Relaxed structures from a DFT study of Al(N(CH3)2)3 adsorbed on Al/Sc-terminated Al3Sc(111) precovered with 7.9 Br per nm²

They can include metastable forms and reference structures, such as a clean host or a free molecule. Learned potentials proposed many of the starting structures, and made any amorphous part.

A slab (Al84Br16Sc28), relaxed in rev-vdW-DF2 with the first 56 atoms held:
128
Lattice="15.3199 0 0 -7.66 13.2674 0 0 0 22.5" pbc="T T F"
Sc 0 0 6
Al 7.66 0 6
Al 2.736 0.948 6
Al 10.396 0.948 6
Sc 5.471 1.895 6
Al 13.131 1.895 6
Al 0.547 2.843 6
Al 8.207 2.843 6
Al 3.283 3.791 6
Sc 10.943 3.791 6
Al -1.641 4.738 6
Al 6.019 4.738 6
Sc 1.094 5.686 6
Al 8.754 5.686 6
Al -3.83 6.634 6
Al 3.83 6.634 6
Al -1.094 7.581 6
Sc 6.566 7.581 6
Al 1.641 8.529 6
Al 9.301 8.529 6
Sc -3.283 9.477 6
Al 4.377 9.477 6
Al -0.547 10.424 6
Al 7.113 10.424 6
Al -5.471 11.372 6
Sc 2.189 11.372 6
Al -2.736 12.32 6
Al 4.924 12.32 6
Al 6.019 0.316 8.364
Al 13.678 0.316 8.364
Al 1.094 1.264 8.364
Sc 8.754 1.264 8.364
Al 3.83 2.211 8.364
Al 11.49 2.211 8.364
Sc -1.094 3.159 8.364
Al 6.566 3.159 8.364
Al 1.641 4.107 8.364
Al 9.301 4.107 8.364
Sc 4.377 5.054 8.364
Al 12.037 5.054 8.364
Al -0.547 6.002 8.364
Al 7.113 6.002 8.364
Al 2.189 6.95 8.364
Sc 9.848 6.95 8.364
Al -2.736 7.897 8.364
Al 4.924 7.897 8.364
Sc 0 8.845 8.364
Al 7.66 8.845 8.364
Al -4.924 9.793 8.364
Al 2.736 9.793 8.364
Al -2.189 10.74 8.364
Sc 5.471 10.74 8.364
Al 0.547 11.688 8.364
Al 8.207 11.688 8.364
Sc -4.377 12.636 8.364
Al 3.283 12.636 8.364
Al -0.562 1.552 10.743
Sc 2.167 2.521 10.728
Al 9.856 2.554 10.744
Al 12.563 3.477 10.731
Al 10.413 5.357 10.677
Al 5.498 6.341 10.693
Al -4.372 8.221 10.75
Al -1.65 9.163 10.74
Al 1.127 10.128 10.742
Al -3.815 11.035 10.663
Al 3.829 11.06 10.68
Al 6.583 11.996 10.688
Al 1.658 12.938 10.736
Al -6.036 12.95 10.727
Sc 12.045 0.616 10.755
Al 4.356 0.654 10.781
Al 7.056 1.568 10.781
Al 4.946 3.448 10.783
Al 0.046 4.437 10.764
Sc 7.671 4.435 10.823
Al 2.714 5.388 10.773
Sc -2.183 6.305 10.777
Al 0.55 7.217 10.786
Al 8.203 7.269 10.754
Sc 3.291 8.213 10.821
Al 6.021 9.173 10.766
Sc 8.77 10.116 10.754
Sc -1.103 12.002 10.755
Al 3.319 3.826 12.92
Al 4.959 12.195 12.94
Al -1.634 4.63 13.045
Al 11.409 6.647 13
Al -0.533 10.415 13.047
Al 7.095 10.435 13.05
Al -5.402 11.452 13.014
Al -2.862 12.301 12.959
Al 7.694 0.004 13.072
Al 2.667 0.925 13.076
Al 10.385 0.969 13.054
Al 13.109 1.921 13.077
Al 0.474 2.825 13.066
Al 8.231 2.769 13.059
Al 5.938 4.76 13.115
Al 8.835 5.781 13.098
Al 3.894 6.54 13.087
Al -1.091 7.607 13.093
Al 9.299 8.538 13.075
Al 1.552 8.582 13.068
Sc -3.298 9.487 13.149
Al 4.421 9.55 13.085
Sc 10.926 3.791 13.151
Sc 6.581 7.614 13.175
Sc 2.202 11.389 13.166
Sc 7.607 13.26 13.159
Sc 5.426 1.847 13.379
Sc 1.1 5.687 13.39
Br 12.409 4.667 15.234
Br -1.797 10.428 15.22
Br 8.433 11.576 15.163
Br 2.937 13.018 15.235
Br 6.93 0.464 15.341
Br 13.875 0.992 15.28
Br 9.277 3.236 15.265
Br 1.001 3.675 15.309
Br 5.628 3.761 15.348
Br 3.03 6.44 15.349
Br 7.811 6.462 15.289
Br -4.794 8.71 15.282
Br 5.526 9.063 15.287
Br 1.908 9.746 15.276
Br 3.463 1.024 15.364
Br -0.461 6.998 15.37

A slab (Al84Br16Sc28), relaxed in rev-vdW-DF2 with the first 56 atoms held:
128
Lattice="15.3199 0 0 -7.66 13.2674 0 0 0 22.5" pbc="T T F"
Sc 0 0 6
Al 7.66 0 6
Al 2.736 0.948 6
Al 10.396 0.948 6
Sc 5.471 1.895 6
Al 13.131 1.895 6
Al 0.547 2.843 6
Al 8.207 2.843 6
Al 3.283 3.791 6
Sc 10.943 3.791 6
Al -1.641 4.738 6
Al 6.019 4.738 6
Sc 1.094 5.686 6
Al 8.754 5.686 6
Al -3.83 6.634 6
Al 3.83 6.634 6
Al -1.094 7.581 6
Sc 6.566 7.581 6
Al 1.641 8.529 6
Al 9.301 8.529 6
Sc -3.283 9.477 6
Al 4.377 9.477 6
Al -0.547 10.424 6
Al 7.113 10.424 6
Al -5.471 11.372 6
Sc 2.189 11.372 6
Al -2.736 12.32 6
Al 4.924 12.32 6
Al 6.019 0.316 8.364
Al 13.678 0.316 8.364
Al 1.094 1.264 8.364
Sc 8.754 1.264 8.364
Al 3.83 2.211 8.364
Al 11.49 2.211 8.364
Sc -1.094 3.159 8.364
Al 6.566 3.159 8.364
Al 1.641 4.107 8.364
Al 9.301 4.107 8.364
Sc 4.377 5.054 8.364
Al 12.037 5.054 8.364
Al -0.547 6.002 8.364
Al 7.113 6.002 8.364
Al 2.189 6.95 8.364
Sc 9.848 6.95 8.364
Al -2.736 7.897 8.364
Al 4.924 7.897 8.364
Sc 0 8.845 8.364
Al 7.66 8.845 8.364
Al -4.924 9.793 8.364
Al 2.736 9.793 8.364
Al -2.189 10.74 8.364
Sc 5.471 10.74 8.364
Al 0.547 11.688 8.364
Al 8.207 11.688 8.364
Sc -4.377 12.636 8.364
Al 3.283 12.636 8.364
Al -0.565 1.554 10.746
Sc 2.166 2.521 10.727
Al 9.853 2.552 10.745
Al 12.56 3.477 10.728
Al 10.412 5.357 10.678
Al 5.497 6.341 10.693
Al -4.372 8.221 10.75
Al -1.65 9.164 10.739
Al 1.127 10.128 10.741
Al -3.815 11.035 10.662
Al 3.829 11.06 10.678
Al 6.583 11.997 10.689
Al 1.657 12.938 10.735
Al -6.037 12.951 10.728
Sc 12.043 0.616 10.757
Al 4.356 0.655 10.78
Al 7.054 1.567 10.781
Al 4.945 3.447 10.782
Al 0.045 4.437 10.764
Sc 7.67 4.435 10.823
Al 2.713 5.389 10.773
Sc -2.184 6.306 10.776
Al 0.549 7.216 10.785
Al 8.203 7.269 10.754
Sc 3.292 8.214 10.823
Al 6.021 9.174 10.765
Sc 8.771 10.116 10.752
Sc -1.103 12.001 10.754
Al 3.317 3.826 12.918
Al 4.959 12.192 12.939
Al -1.636 4.629 13.04
Al 11.41 6.643 13.002
Al -0.534 10.418 13.047
Al -5.402 11.45 13.013
Al -2.863 12.302 12.956
Al 7.694 0.004 13.073
Al 2.666 0.922 13.074
Al 10.386 0.968 13.056
Al 13.109 1.923 13.078
Al 0.475 2.825 13.067
Al 8.229 2.767 13.058
Sc 10.924 3.791 13.148
Al 5.936 4.76 13.115
Al 8.832 5.782 13.098
Al 3.893 6.54 13.088
Al -1.092 7.609 13.09
Al 9.297 8.538 13.076
Al 1.55 8.582 13.066
Sc -3.297 9.488 13.15
Al 4.423 9.552 13.089
Al 7.097 10.431 13.051
Sc 6.58 7.614 13.174
Sc 2.204 11.39 13.16
Sc 7.607 13.258 13.163
Sc 5.423 1.847 13.379
Sc 1.098 5.686 13.389
Br 12.399 4.685 15.232
Br -1.795 10.422 15.222
Br 8.437 11.569 15.163
Br 2.927 13.02 15.237
Br 6.919 0.46 15.34
Br 13.87 0.983 15.28
Br 9.276 3.23 15.264
Br 0.98 3.676 15.312
Br 5.632 3.759 15.348
Br 3.029 6.43 15.349
Br 7.809 6.459 15.289
Br -4.787 8.696 15.279
Br 5.521 9.056 15.291
Br 1.907 9.744 15.271
Br 3.456 1.033 15.364
Br -0.458 7.001 15.366

A slab (Al84Br16Sc28), relaxed in rev-vdW-DF2 with the first 56 atoms held:
128
Lattice="15.3199 0 0 -7.66 13.2674 0 0 0 22.5" pbc="T T F"
Sc 0 0 6
Al 7.66 0 6
Al 2.736 0.948 6
Al 10.396 0.948 6
Sc 5.471 1.895 6
Al 13.131 1.895 6
Al 0.547 2.843 6
Al 8.207 2.843 6
Al 3.283 3.791 6
Sc 10.943 3.791 6
Al -1.641 4.738 6
Al 6.019 4.738 6
Sc 1.094 5.686 6
Al 8.754 5.686 6
Al -3.83 6.634 6
Al 3.83 6.634 6
Al -1.094 7.581 6
Sc 6.566 7.581 6
Al 1.641 8.529 6
Al 9.301 8.529 6
Sc -3.283 9.477 6
Al 4.377 9.477 6
Al -0.547 10.424 6
Al 7.113 10.424 6
Al -5.471 11.372 6
Sc 2.189 11.372 6
Al -2.736 12.32 6
Al 4.924 12.32 6
Al 6.019 0.316 8.364
Al 13.678 0.316 8.364
Al 1.094 1.264 8.364
Sc 8.754 1.264 8.364
Al 3.83 2.211 8.364
Al 11.49 2.211 8.364
Sc -1.094 3.159 8.364
Al 6.566 3.159 8.364
Al 1.641 4.107 8.364
Al 9.301 4.107 8.364
Sc 4.377 5.054 8.364
Al 12.037 5.054 8.364
Al -0.547 6.002 8.364
Al 7.113 6.002 8.364
Al 2.189 6.95 8.364
Sc 9.848 6.95 8.364
Al -2.736 7.897 8.364
Al 4.924 7.897 8.364
Sc 0 8.845 8.364
Al 7.66 8.845 8.364
Al -4.924 9.793 8.364
Al 2.736 9.793 8.364
Al -2.189 10.74 8.364
Sc 5.471 10.74 8.364
Al 0.547 11.688 8.364
Al 8.207 11.688 8.364
Sc -4.377 12.636 8.364
Al 3.283 12.636 8.364
Al 9.852 2.548 10.748
Al 10.398 5.351 10.676
Al 5.509 6.343 10.682
Al 8.195 7.281 10.743
Sc 3.307 8.198 10.736
Al -1.679 9.158 10.683
Sc 8.738 10.14 10.687
Al -3.807 11.038 10.721
Al 3.815 11.058 10.699
Al 6.57 12.015 10.668
Al 1.664 12.938 10.716
Al -6.046 12.966 10.707
Sc 12.047 0.625 10.762
Al 4.378 0.667 10.791
Al -0.556 1.563 10.75
Al 7.062 1.574 10.786
Sc 2.175 2.522 10.751
Al 4.948 3.459 10.79
Al 12.567 3.486 10.756
Sc 7.666 4.438 10.826
Al 0.038 4.452 10.755
Al 2.717 5.379 10.756
Sc -2.198 6.32 10.835
Al 0.555 7.239 10.777
Al -4.388 8.217 10.752
Al 6.001 9.179 10.764
Al 1.107 10.111 10.759
Sc -1.084 11.994 10.82
Al 9.273 8.553 12.933
Al 3.306 3.847 12.96
Al 3.909 6.543 13.021
Al 1.652 8.56 13.003
Al 7.063 10.452 13.032
Al -5.446 11.414 12.971
Al 4.956 12.201 12.989
Al 7.714 0.079 13.075
Al 2.695 0.897 13.08
Al 10.377 0.953 13.052
Al 13.126 1.894 13.099
Al 0.492 2.842 13.074
Al 8.241 2.788 13.067
Al -1.629 4.638 13.086
Al 5.94 4.779 13.124
Al 8.818 5.781 13.103
Al 11.359 6.641 13.096
Al -1.047 7.678 13.097
Al 4.348 9.538 13.077
Al -0.539 10.328 13.092
Sc 2.181 11.365 13.148
Al -2.829 12.303 13.069
Sc 7.63 13.24 13.138
Sc 10.94 3.781 13.163
Sc 6.574 7.633 13.191
Sc -3.318 9.464 13.178
Sc 1.079 5.728 13.318
Sc 5.426 1.892 13.396
Br 1.354 3.808 15.241
Br 2.79 6.988 15.187
Br 8.526 11.494 15.16
Br 3.295 12.824 15.186
Br 14.11 1.088 15.298
Br 9.265 3.289 15.275
Br 12.52 4.327 15.29
Br 7.905 6.615 15.308
Br -0.553 6.882 15.341
Br -3.974 7.857 15.291
Br 5.511 9.143 15.278
Br 0.774 10.399 15.279
Br -2.819 11.079 15.269
Br 7 0.548 15.356
Br 3.481 1.115 15.373
Br 5.629 3.865 15.381

A slab (Al84Br16Sc28), relaxed in rev-vdW-DF2 with the first 56 atoms held:
128
Lattice="15.3199 0 0 -7.66 13.2674 0 0 0 22.5" pbc="T T F"
Sc 0 0 6
Al 7.66 0 6
Al 2.736 0.948 6
Al 10.396 0.948 6
Sc 5.471 1.895 6
Al 13.131 1.895 6
Al 0.547 2.843 6
Al 8.207 2.843 6
Al 3.283 3.791 6
Sc 10.943 3.791 6
Al -1.641 4.738 6
Al 6.019 4.738 6
Sc 1.094 5.686 6
Al 8.754 5.686 6
Al -3.83 6.634 6
Al 3.83 6.634 6
Al -1.094 7.581 6
Sc 6.566 7.581 6
Al 1.641 8.529 6
Al 9.301 8.529 6
Sc -3.283 9.477 6
Al 4.377 9.477 6
Al -0.547 10.424 6
Al 7.113 10.424 6
Al -5.471 11.372 6
Sc 2.189 11.372 6
Al -2.736 12.32 6
Al 4.924 12.32 6
Al 6.019 0.316 8.364
Al 13.678 0.316 8.364
Al 1.094 1.264 8.364
Sc 8.754 1.264 8.364
Al 3.83 2.211 8.364
Al 11.49 2.211 8.364
Sc -1.094 3.159 8.364
Al 6.566 3.159 8.364
Al 1.641 4.107 8.364
Al 9.301 4.107 8.364
Sc 4.377 5.054 8.364
Al 12.037 5.054 8.364
Al -0.547 6.002 8.364
Al 7.113 6.002 8.364
Al 2.189 6.95 8.364
Sc 9.848 6.95 8.364
Al -2.736 7.897 8.364
Al 4.924 7.897 8.364
Sc 0 8.845 8.364
Al 7.66 8.845 8.364
Al -4.924 9.793 8.364
Al 2.736 9.793 8.364
Al -2.189 10.74 8.364
Sc 5.471 10.74 8.364
Al 0.547 11.688 8.364
Al 8.207 11.688 8.364
Sc -4.377 12.636 8.364
Al 3.283 12.636 8.364
Al -0.564 1.554 10.745
Sc 2.166 2.522 10.729
Al 9.853 2.553 10.744
Al 12.561 3.477 10.729
Al 10.413 5.357 10.678
Al 5.497 6.341 10.693
Al -1.649 9.164 10.74
Al 1.127 10.127 10.742
Al -3.816 11.035 10.663
Al 3.828 11.06 10.68
Al 6.582 11.997 10.689
Al 1.657 12.938 10.736
Al -6.037 12.951 10.726
Sc 12.044 0.617 10.756
Al 4.355 0.655 10.78
Al 7.055 1.568 10.781
Al 4.945 3.448 10.783
Al 0.045 4.437 10.764
Sc 7.67 4.436 10.824
Al 2.714 5.388 10.773
Sc -2.184 6.307 10.778
Al 0.551 7.215 10.785
Al 8.203 7.27 10.754
Al -4.373 8.222 10.75
Sc 3.292 8.213 10.821
Al 6.021 9.173 10.766
Sc 8.77 10.117 10.752
Sc -1.104 12.001 10.756
Al 3.318 3.827 12.92
Al 4.96 12.193 12.939
Al -1.636 4.63 13.042
Al 11.411 6.641 12.999
Al -0.531 10.416 13.047
Al -5.402 11.45 13.012
Al -2.864 12.301 12.959
Al 7.692 0.004 13.073
Al 2.665 0.924 13.075
Al 10.385 0.968 13.055
Al 13.107 1.921 13.08
Al 0.472 2.824 13.068
Al 8.229 2.768 13.058
Sc 10.924 3.79 13.149
Al 5.937 4.759 13.115
Al 8.835 5.783 13.098
Al 3.893 6.54 13.088
Al -1.085 7.61 13.09
Al 9.297 8.54 13.077
Al 1.553 8.582 13.068
Sc -3.297 9.487 13.148
Al 4.423 9.549 13.087
Al 7.096 10.432 13.052
Sc 6.581 7.613 13.175
Sc 2.204 11.389 13.164
Sc 7.607 13.259 13.16
Sc 5.423 1.846 13.377
Sc 1.099 5.686 13.391
Br 12.398 4.686 15.234
Br -1.795 10.421 15.219
Br 8.431 11.575 15.163
Br 2.933 13.019 15.236
Br 6.922 0.46 15.34
Br 13.873 0.99 15.281
Br 9.275 3.231 15.264
Br 0.988 3.679 15.312
Br 5.629 3.758 15.347
Br 3.031 6.436 15.35
Br 7.809 6.459 15.287
Br -4.793 8.708 15.279
Br 5.524 9.06 15.289
Br 1.911 9.746 15.274
Br 3.457 1.03 15.364
Br -0.458 7.003 15.368

A slab (Al85Br16C6H18N3Sc28), relaxed in rev-vdW-DF2 with the first 56 atoms held:
156
Lattice="15.3199 0 0 -7.66 13.2674 0 0 0 27.5" pbc="T T F"
Sc 0 0 6
Al 7.66 0 6
Al 2.736 0.948 6
Al 10.396 0.948 6
Sc 5.471 1.895 6
Al 13.131 1.895 6
Al 0.547 2.843 6
Al 8.207 2.843 6
Al 3.283 3.791 6
Sc 10.943 3.791 6
Al -1.641 4.738 6
Al 6.019 4.738 6
Sc 1.094 5.686 6
Al 8.754 5.686 6
Al -3.83 6.634 6
Al 3.83 6.634 6
Al -1.094 7.581 6
Sc 6.566 7.581 6
Al 1.641 8.529 6
Al 9.301 8.529 6
Sc -3.283 9.477 6
Al 4.377 9.477 6
Al -0.547 10.424 6
Al 7.113 10.424 6
Al -5.471 11.372 6
Sc 2.189 11.372 6
Al -2.736 12.32 6
Al 4.924 12.32 6
Al 6.019 0.316 8.364
Al 13.678 0.316 8.364
Al 1.094 1.264 8.364
Sc 8.754 1.264 8.364
Al 3.83 2.211 8.364
Al 11.49 2.211 8.364
Sc -1.094 3.159 8.364
Al 6.566 3.159 8.364
Al 1.641 4.107 8.364
Al 9.301 4.107 8.364
Sc 4.377 5.054 8.364
Al 12.037 5.054 8.364
Al -0.547 6.002 8.364
Al 7.113 6.002 8.364
Al 2.189 6.95 8.364
Sc 9.848 6.95 8.364
Al -2.736 7.897 8.364
Al 4.924 7.897 8.364
Sc 0 8.845 8.364
Al 7.66 8.845 8.364
Al -4.924 9.793 8.364
Al 2.736 9.793 8.364
Al -2.189 10.74 8.364
Sc 5.471 10.74 8.364
Al 0.547 11.688 8.364
Al 8.207 11.688 8.364
Sc -4.377 12.636 8.364
Al 3.283 12.636 8.364
Al -0.545 1.563 10.676
Al 9.883 2.554 10.681
Al 12.571 3.492 10.743
Sc 7.683 4.408 10.741
Al 2.697 5.365 10.685
Sc -2.204 6.348 10.681
Al 0.569 7.245 10.721
Al 8.19 7.265 10.694
Al -4.375 8.221 10.671
Al 6.041 9.149 10.722
Al -1.673 9.175 10.71
Al -3.838 11.039 10.75
Al 6.571 12.029 10.745
Sc 12.043 0.648 10.822
Al 4.414 0.66 10.76
Al 7.09 1.59 10.754
Sc 2.178 2.529 10.838
Al 4.931 3.447 10.781
Al -0.013 4.426 10.754
Al 10.377 5.391 10.763
Al 5.484 6.32 10.764
Sc 3.29 8.202 10.816
Al 1.091 10.142 10.788
Sc 8.765 10.102 10.761
Al 3.774 11.052 10.779
Sc -1.109 11.999 10.752
Al 1.661 12.938 10.788
Al -6.035 12.964 10.755
Al -1.675 4.764 12.937
Al 7.681 0.059 12.953
Al 8.282 2.75 13.03
Al 6.031 4.769 13.012
Al 11.447 6.653 13.027
Al -1.071 7.619 12.97
Al 9.336 8.4 12.971
Al 7.097 10.439 13.048
Al 2.748 0.847 13.087
Al 10.316 0.991 13.106
Al 13.192 1.991 13.102
Al 0.413 2.852 13.1
Al 3.332 3.886 13.101
Al 8.723 5.749 13.089
Al 3.837 6.537 13.083
Al 1.545 8.508 13.069
Sc -3.317 9.447 13.148
Al 4.421 9.557 13.062
Al -0.593 10.371 13.082
Al -5.476 11.371 13.101
Al -2.793 12.314 13.081
Al 4.959 12.263 13.061
Sc 10.946 3.844 13.192
Sc 1.056 5.67 13.184
Sc 6.563 7.583 13.157
Sc 7.659 13.263 13.161
Sc 5.458 1.933 13.331
Sc 2.138 11.363 13.379
Br 7.171 3.178 15.208
Br -2.418 7.706 15.163
Br 7.541 9.138 15.201
Br 5.677 0.008 15.267
Br 10.024 0.036 15.348
Br 1.581 0.533 15.293
Br 12.252 2.79 15.305
Br 0.386 4.063 15.303
Br 9.884 5.332 15.305
Br 5.143 6.592 15.273
Br 1.547 7.283 15.275
Br 3.715 10.006 15.347
Br -4.546 10.512 15.307
Br 5.983 12.762 15.272
Br 3.82 3.104 15.354
Br 0.191 10.597 15.375
H 7.747 7.074 17.084
H -2.241 4.842 17.367
H 8.233 1.349 17.556
H 7.179 5.476 17.625
H -3.438 6.126 17.665
H 9.948 1.73 17.847
C 7.658 6.406 17.965
C -2.914 5.28 18.132
H 9.826 8.029 18.085
C 8.948 1.747 18.305
H 12.755 2.614 18.479
H 6.483 2.857 18.505
N 11.462 4.298 18.638
Al 9.682 4.504 18.589
N 8.955 6.143 18.558
N 8.589 3.09 18.717
H 6.972 6.906 18.679
H -2.268 5.681 18.94
C 9.628 7.366 18.954
H 8.948 1.039 19.159
C 12.136 3.153 19.225
C 7.244 3.146 19.261
H 10.589 7.148 19.442
H 11.411 2.44 19.644
H 7.002 4.157 19.618
H 9.012 7.948 19.668
H 12.814 3.463 20.045
H 7.128 2.45 20.116

A slab (Al85Br16C6H18N3Sc28), relaxed in rev-vdW-DF2 with the first 56 atoms held:
156
Lattice="15.3199 0 0 -7.66 13.2674 0 0 0 27.5" pbc="T T F"
Sc 0 0 6
Al 7.66 0 6
Al 2.736 0.948 6
Al 10.396 0.948 6
Sc 5.471 1.895 6
Al 13.131 1.895 6
Al 0.547 2.843 6
Al 8.207 2.843 6
Al 3.283 3.791 6
Sc 10.943 3.791 6
Al -1.641 4.738 6
Al 6.019 4.738 6
Sc 1.094 5.686 6
Al 8.754 5.686 6
Al -3.83 6.634 6
Al 3.83 6.634 6
Al -1.094 7.581 6
Sc 6.566 7.581 6
Al 1.641 8.529 6
Al 9.301 8.529 6
Sc -3.283 9.477 6
Al 4.377 9.477 6
Al -0.547 10.424 6
Al 7.113 10.424 6
Al -5.471 11.372 6
Sc 2.189 11.372 6
Al -2.736 12.32 6
Al 4.924 12.32 6
Al 6.019 0.316 8.364
Al 13.678 0.316 8.364
Al 1.094 1.264 8.364
Sc 8.754 1.264 8.364
Al 3.83 2.211 8.364
Al 11.49 2.211 8.364
Sc -1.094 3.159 8.364
Al 6.566 3.159 8.364
Al 1.641 4.107 8.364
Al 9.301 4.107 8.364
Sc 4.377 5.054 8.364
Al 12.037 5.054 8.364
Al -0.547 6.002 8.364
Al 7.113 6.002 8.364
Al 2.189 6.95 8.364
Sc 9.848 6.95 8.364
Al -2.736 7.897 8.364
Al 4.924 7.897 8.364
Sc 0 8.845 8.364
Al 7.66 8.845 8.364
Al -4.924 9.793 8.364
Al 2.736 9.793 8.364
Al -2.189 10.74 8.364
Sc 5.471 10.74 8.364
Al 0.547 11.688 8.364
Al 8.207 11.688 8.364
Sc -4.377 12.636 8.364
Al 3.283 12.636 8.364
Sc 12.014 0.625 10.729
Al 4.382 0.66 10.744
Al 7.089 1.581 10.73
Al 4.94 3.463 10.679
Al 0.025 4.444 10.691
Al 8.198 7.27 10.74
Al -4.345 8.232 10.74
Al 6.032 9.14 10.665
Al -1.642 9.164 10.677
Al 1.111 10.1 10.691
Al -3.816 11.044 10.736
Al 3.81 11.055 10.73
Al 1.625 12.924 10.746
Al -0.528 1.551 10.782
Sc 2.197 2.539 10.823
Al 9.893 2.54 10.765
Al 12.562 3.491 10.773
Sc 7.665 4.409 10.774
Al 10.398 5.32 10.784
Al 2.734 5.373 10.752
Sc -2.18 6.316 10.82
Al 5.477 6.326 10.751
Al 0.55 7.277 10.764
Sc 3.298 8.22 10.756
Sc 8.745 10.106 10.756
Sc -1.088 11.987 10.756
Al 6.542 12.025 10.781
Al -6.078 12.94 10.78
Al 13.166 1.931 12.92
Al -0.511 10.295 12.94
Al 8.213 2.736 13.044
Al 5.937 4.752 12.996
Al 4.444 9.555 13.018
Al 6.984 10.406 12.957
Al -2.749 12.345 13.049
Al 7.637 0.027 13.078
Al 2.758 0.872 13.059
Al 10.322 0.93 13.071
Al 0.464 2.863 13.116
Al 3.363 3.885 13.099
Al -1.579 4.643 13.09
Al 8.758 5.717 13.082
Al 3.828 6.642 13.08
Al 11.401 6.689 13.062
Al -1.05 7.653 13.079
Al 1.624 8.534 13.055
Al 9.318 8.523 13.052
Al -5.44 11.377 13.075
Al 4.851 12.294 13.079
Sc 5.454 1.897 13.154
Sc 1.11 5.711 13.167
Sc 6.552 7.594 13.156
Sc -3.265 9.497 13.157
Sc 2.133 11.363 13.169
Sc 10.947 3.792 13.387
Sc 7.61 13.218 13.379
Br 6.94 2.757 15.242
Br 8.07 8.507 15.235
Br 2.95 9.676 15.175
Br -2.575 11.146 15.235
Br 3.8 1.345 15.268
Br 10.841 1.782 15.318
Br 0.165 1.859 15.35
Br 2.345 4.569 15.293
Br 5.05 6.828 15.29
Br 0.057 7.146 15.275
Br -3.537 7.855 15.268
Br -6.217 11.826 15.345
Br 0.727 12.362 15.288
Br -2.454 4.55 15.354
Br 9.38 5.095 15.356
Br 5.643 12.404 15.37
H 0.176 9.541 17.087
H -1.55 9.599 17.519
H -0.523 3.731 17.599
H 10.028 7.251 17.645
H 0.368 5.26 17.772
C -0.544 9.424 17.924
H 10.935 5.772 18.036
H 1.636 7.834 18.181
C -0.278 4.548 18.307
H -4.366 9.454 18.306
C 10.651 6.762 18.421
N -0.447 8.109 18.529
Al -1.812 6.95 18.649
H 12.58 3.483 18.709
N -3.497 7.559 18.734
H -0.321 10.23 18.653
N -1.479 5.197 18.801
C 0.895 7.833 19.009
H 0.313 4.098 19.13
C -3.856 8.909 19.128
H 10.005 6.615 19.31
C -2.381 4.247 19.43
H -2.969 9.487 19.42
H 0.944 6.855 19.507
H 1.226 8.6 19.738
H 12.061 4.754 19.855
H -4.552 8.903 19.991
H -1.878 3.703 20.254
